Calculated properties

Formula, Symmetry, Case, Theory, Remark, Result
strontium iridium gallium germanide (SrIr4Ga2Ge4), -, "(001) surface slab, thickness t ≈ 9 Å (ordered-cell indices), Pb substitution at the outermost Ge sites", PBEsol, -, mean NN distance 2.533 Å; thickness excluding van der Waals radii 8.799 Å; nearest-neighbor distance between a substituted site and the rest of the film 2.839 Å
uranium iron silicide (UFeSi), "Pnma, No. 62", "(010) slab, 5.8 Å thick film", r²SCAN, -, mean NN distance 2.355 Å; extent of the slab's atomic coordinates along the surface normal 4.267 Å; shortest interatomic contact 2.240 Å
CaMgIn intermetallic, "P-62m, No. 189", "(10-10) slab, 13.8 Å thick film", r²SCAN, -, mean NN distance 3.068 Å; extent of the slab's atomic coordinates along the surface normal 12.49 Å; shortest interatomic contact 2.933 Å
barium tin telluride (Ba2SnTe3), "C2/c, No. 15", "(001) slab, 4.5 Å thick film", HSE06, -, mean NN distance 3.082 Å; extent of the slab's atomic coordinates along the surface normal 2.902 Å; shortest interatomic contact 2.774 Å
Sr6MgAg intermetallic, -, "(100) surface slab, t_film ≈ 9 Å, surface ∥ parent {110}_tet, Zn replacing the outermost Mg", PBEsol, -, mean NN distance 3.493 Å; thickness excluding van der Waals radii 5.867 Å; nearest-neighbor distance between a substituted site and the rest of the film 3.195 Å
zirconium boride (Zr2B), "R3m, No. 160", "(11-20) slab, 6.3 Å thick film", r²SCAN, -, mean NN distance 2.385 Å; extent of the slab's atomic coordinates along the surface normal 4.958 Å; shortest interatomic contact 1.792 Å
Hf5CN4(001) slab, "I4/mmm, No. 139", 11.3 Å thick film, r²SCAN, -, mean NN distance 2.214 Å; extent of the slab's atomic coordinates along the surface normal 9.208 Å; shortest interatomic contact 2.136 Å
gold nickel antimonide (AuNiSb), "F-43m, No. 216", "(110) slab, 10.6 Å thick film", r²SCAN, -, mean NN distance 2.570 Å; extent of the slab's atomic coordinates along the surface normal 8.534 Å; shortest interatomic contact 2.530 Å
ScMnRh2 intermetallic, "Fm-3m, No. 225", "(110) slab, 6.5 Å thick film", PBEsol, -, mean NN distance 2.607 Å; extent of the slab's atomic coordinates along the surface normal 4.619 Å; shortest interatomic contact 2.549 Å
NaTaO3, R3c, -, r²SCAN, doubtful: two programs disagree under PBEsol, mean NN distance 2.027 Å
YAgCu, I4mm, "(110) surface, 12.5 Å film", r²SCAN, -, mean NN distance 2.791 Å; extent of the slab's atomic coordinates along the surface normal 10.39 Å; shortest interatomic contact 2.719 Å
magnesium cadmium selenide (MgCd2Se3), "P-3m1, No. 164", "(10-10) slab, 10.3 Å thick film", HSE06, -, mean NN distance 2.610 Å; extent of the slab's atomic coordinates along the surface normal 8.984 Å; shortest interatomic contact 2.534 Å
Y4AgZn intermetallic, "P4/mmm, No. 123", "(110) slab, 5.0 Å thick film", r²SCAN, -, mean NN distance 2.936 Å; extent of the slab's atomic coordinates along the surface normal 2.417 Å; shortest interatomic contact 2.935 Å
Ta7Mo intermetallic, "I4/mmm, No. 139", "(100) slab, 6.9 Å thick film", r²SCAN, -, mean NN distance 2.769 Å; extent of the slab's atomic coordinates along the surface normal 4.635 Å; shortest interatomic contact 2.743 Å
IrRh2In4, -, "(10-11) film, about 8 Å thick (on the ordered crystal's own axes), with Pb for the outermost In", PBEsol, -, mean NN distance 2.655 Å; thickness excluding van der Waals radii 7.310 Å; nearest-neighbor distance between a substituted site and the rest of the film 2.680 Å
CoCrO4, Cmcm, "(110) surface, 13.4 Å film", HSE06, -, mean NN distance 1.684 Å; extent of the slab's atomic coordinates along the surface normal 12.01 Å; shortest interatomic contact 1.591 Å
Zr2Si, P-62m, "(10-10) surface, 6.3 Å film", r²SCAN, -, mean NN distance 2.738 Å; extent of the slab's atomic coordinates along the surface normal 4.674 Å; shortest interatomic contact 2.684 Å
PdAg2 intermetallic, "Pnma, No. 62", "(001) slab, 9.1 Å thick film", r²SCAN, -, mean NN distance 2.752 Å; extent of the slab's atomic coordinates along the surface normal 7.122 Å; shortest interatomic contact 2.708 Å
barium copper silicide (BaCuSi), "P-6m2, No. 187", "(11-20) slab, 8.2 Å thick film", r²SCAN, -, mean NN distance 2.629 Å; extent of the slab's atomic coordinates along the surface normal 6.598 Å; shortest interatomic contact 2.272 Å
CuCrS2, R3m, "(11-20) surface, 3.5 Å film", PBEsol, -, mean NN distance 2.221 Å; extent of the slab's atomic coordinates along the surface normal 2.145 Å; shortest interatomic contact 2.208 Å
HfCoNiGa intermetallic, "F-43m, No. 216", "(110) slab, 8.5 Å thick film", r²SCAN, -, mean NN distance 2.541 Å; extent of the slab's atomic coordinates along the surface normal 6.556 Å; shortest interatomic contact 2.493 Å
YRh2B2C(100) slab, "I4/mmm, No. 139", 9.4 Å thick film, r²SCAN, -, mean NN distance 1.885 Å; extent of the slab's atomic coordinates along the surface normal 7.617 Å; shortest interatomic contact 1.451 Å
yttrium nickel copper silicide (YNiCuSi2), "I-4m2, No. 119", "(100) slab, 7.9 Å thick film", r²SCAN, -, mean NN distance 2.409 Å; extent of the slab's atomic coordinates along the surface normal 6.230 Å; shortest interatomic contact 2.232 Å
barium palladium germanide (Ba3Pd2Ge4), "C2/m, No. 12", "(110) slab, 15.9 Å thick film", r²SCAN, -, mean NN distance 2.747 Å; extent of the slab's atomic coordinates along the surface normal 14.67 Å; shortest interatomic contact 2.421 Å